First-principles data

| Formula | Space group | System | Theory | Result |
|---|---|---|---|---|
| ordered Zr0.125Ti0.875Si | Pmmm, orthorhombic | uniaxial strain ∥ [100]: -1% | PBEsol | lattice constant a 4.117 Å; lattice constant b 7.352 Å; lattice constant c 7.645 Å; density 4.671 g/cm³; mean distance to the nearest neighbour 2.621 Å; shortest distance from Si to its first shell of neighbours 2.590 Å |
| LiCu3Sn2 | P-3m1 | - | PBE | lattice constant a 4.194 Å; lattice constant c 14.68 Å; density 6.458 g/cm³; mean distance to the nearest neighbour 2.552 Å |